rearranged form of fluorinated β-Ga2O3(010), with terminal F and bridging F, recoil ejection of O from the surface, kick 50° from the outward normal at a random open azimuth to the O atom, which has 3 O-Ga bonds to the surface and lies 1.75 Å below the highest atom, 1.37 nm² cell at 0 K, one trajectory after a recoil of 12.45 eV by r²SCAN molecular dynamics -> rise of the O (at 6.87 fs) 0.53 Å, rise of the O (at 14.79 fs) 1.03 Å, rise of the O (at 25.26 fs) 1.56 Å, rise of the O (at 36.03 fs) 2.04 Å, rise of the O (at 48.69 fs) 2.52 Å, rise of the O (at 66.17 fs) 3.06 Å
fluorinated monoclinic HfO2(-111) with 18.3 × 10¹⁴ F atoms/cm², recoil ejection of O from the surface, kick 50° from the outward normal at a random open azimuth to the O atom, which has 3 O-Hf bonds to the surface and lies 1.84 Å below the highest atom, 1.31 nm² cell at 0 K, one trajectory after a recoil of 14.48 eV by r²SCAN molecular dynamics -> rise of the O (at 6.29 fs) 0.53 Å, rise of the O (at 12.75 fs) 1.03 Å, rise of the O (at 20.53 fs) 1.51 Å, rise of the O (at 30.8 fs) 2.04 Å, rise of the O (at 41.67 fs) 2.52 Å, rise of the O (at 54.49 fs) 3.00 Å